Computed values

Within collision-limit rate theory on PW6B95-D3(BJ)//ωB97X-D3(BJ), the exchange reaction TiH3Br(g) + AlH3(g) → TiH4(g) + AlH2Br(g) (remark: not checked against measurements; no saddle was found, and the real rate may be far lower; the pair may be trapped as a complex) is found to have a decadic logarithm of an upper limit on the reaction rate constant in cm³ per molecule per second at 100 °C in the high-pressure limit of -16.8, a decadic logarithm of an upper limit on the reaction rate constant in cm³ per molecule per second at 200 °C in the high-pressure limit of -15.2, a decadic logarithm of an upper limit on the reaction rate constant in cm³ per molecule per second at 300 °C in the high-pressure limit of -14.2 and a decadic logarithm of an upper limit on the reaction rate constant in cm³ per molecule per second at 400 °C in the high-pressure limit of -13.4.

the exchange reaction TaHCl4(g) + BH3(g) → TaH2Cl3(g) + BH2Cl(g) was studied in collision-limit rate theory on PBE0-D3(BJ)//ωB97X-D3(BJ) (remark: not checked against measurements; no saddle was found, and the real rate may be far lower; the pair may be trapped as a complex), where its decadic logarithm of an upper limit on the reaction rate constant in cm³ per molecule per second at 100 °C in the high-pressure limit equals -14.7, its decadic logarithm of an upper limit on the reaction rate constant in cm³ per molecule per second at 200 °C in the high-pressure limit equals -13.3, its decadic logarithm of an upper limit on the reaction rate constant in cm³ per molecule per second at 300 °C in the high-pressure limit equals -12.5 and its decadic logarithm of an upper limit on the reaction rate constant in cm³ per molecule per second at 400 °C in the high-pressure limit equals -11.8.

Within collision-limit rate theory on CCSD(T)//ωB97X-D3(BJ), the gas-phase reaction YCl3 + HI → YCl2I + HCl (remark: the same calculation in ωB97M-V missed its lab check on rates; no saddle was found, and the real rate may be far lower) is found to have a decadic logarithm of an upper limit on the reaction rate constant in cm³ per molecule per second at 100 °C in the high-pressure limit of -10.1, a decadic logarithm of an upper limit on the reaction rate constant in cm³ per molecule per second at 200 °C in the high-pressure limit of -9.9, a decadic logarithm of an upper limit on the reaction rate constant in cm³ per molecule per second at 300 °C in the high-pressure limit of -9.8 and a decadic logarithm of an upper limit on the reaction rate constant in cm³ per molecule per second at 400 °C in the high-pressure limit of -9.8.

Within collision theory for hard spheres 5 Å across, the gas-phase ligand exchange MoO2F2 + Al(N(CH3)2)3 → MoO2(N(CH3)2)F + Al(N(CH3)2)2F (remark: not checked against measurements; no saddle was found, and the real rate may be far lower; the pair may be trapped as a complex) is found to have a decadic logarithm of an upper limit on the reaction rate constant in cm³ per molecule per second at 100 °C in the high-pressure limit of -9.6, a decadic logarithm of an upper limit on the reaction rate constant in cm³ per molecule per second at 200 °C in the high-pressure limit of -9.6, a decadic logarithm of an upper limit on the reaction rate constant in cm³ per molecule per second at 300 °C in the high-pressure limit of -9.5 and a decadic logarithm of an upper limit on the reaction rate constant in cm³ per molecule per second at 400 °C in the high-pressure limit of -9.5.

Within collision-limit rate theory on CCSD(T)//ωB97X-D3(BJ), the exchange reaction CuI(g) + AlH(CH3)2(g) → CuH(g) + Al(CH3)2I(g) (remark: not checked against measurements; no saddle was found, and the real rate may be far lower; the pair may be trapped as a complex) is found to have a decadic logarithm of an upper limit on the reaction rate constant in cm³ per molecule per second at 100 °C in the high-pressure limit of -10.0, a decadic logarithm of an upper limit on the reaction rate constant in cm³ per molecule per second at 200 °C in the high-pressure limit of -10.0, a decadic logarithm of an upper limit on the reaction rate constant in cm³ per molecule per second at 300 °C in the high-pressure limit of -10.0 and a decadic logarithm of an upper limit on the reaction rate constant in cm³ per molecule per second at 400 °C in the high-pressure limit of -9.9.

the gas-phase oxidative addition Rh(EtCp)(CO) + H2S → RhH(EtCp)(SH)(CO) was studied in collision theory for hard spheres 5 Å across (remark: not checked against measurements; no saddle was found, and the real rate may be far lower; may be far slower at low pressure), where its decadic logarithm of an upper limit on the reaction rate constant in cm³ per molecule per second at 100 °C in the high-pressure limit equals -9.4, its decadic logarithm of an upper limit on the reaction rate constant in cm³ per molecule per second at 200 °C in the high-pressure limit equals -9.3, its decadic logarithm of an upper limit on the reaction rate constant in cm³ per molecule per second at 300 °C in the high-pressure limit equals -9.3 and its decadic logarithm of an upper limit on the reaction rate constant in cm³ per molecule per second at 400 °C in the high-pressure limit equals -9.3.

the gas-phase insertion Al(CH3)2Cl + SiHCl → Al(SiHClCH3)(CH3)Cl was studied in collision theory for hard spheres 5 Å across (remark: not checked against measurements; no saddle was found, and the real rate may be far lower; may be far slower at low pressure), where its decadic logarithm of an upper limit on the reaction rate constant in cm³ per molecule per second at 100 °C in the high-pressure limit equals -9.4, its decadic logarithm of an upper limit on the reaction rate constant in cm³ per molecule per second at 200 °C in the high-pressure limit equals -9.4, its decadic logarithm of an upper limit on the reaction rate constant in cm³ per molecule per second at 300 °C in the high-pressure limit equals -9.4 and its decadic logarithm of an upper limit on the reaction rate constant in cm³ per molecule per second at 400 °C in the high-pressure limit equals -9.3.

Within collision-limit rate theory on r2SCAN-D4//ωB97X-D3(BJ), the gas-phase reaction ZrHCl3 + H2 → ZrH2Cl2 + HCl (remark: the same calculation in ωB97M-V missed its lab check on rates; no saddle was found, and the real rate may be far lower) is found to have a decadic logarithm of an upper limit on the reaction rate constant in cm³ per molecule per second at 100 °C in the high-pressure limit of -37.4, a decadic logarithm of an upper limit on the reaction rate constant in cm³ per molecule per second at 200 °C in the high-pressure limit of -31.1, a decadic logarithm of an upper limit on the reaction rate constant in cm³ per molecule per second at 300 °C in the high-pressure limit of -27.0 and a decadic logarithm of an upper limit on the reaction rate constant in cm³ per molecule per second at 400 °C in the high-pressure limit of -24.1.